{"compound": "O-site H (H_O) in an amorphous InGaZnO4 model cooled at 270 K/ps", "system": "defect charge -1, H bridging two In at 1.88 and 2.07 Å, H to nearest O 2.62 Å", "method": "r²SCAN", "remark": "a learned potential made the glass; this method's wavenumbers just missed their lab check", "highest-frequency H vibrational mode (harmonic) [cm-1]": 1354, "q_Bader(H) [e]": -0.47}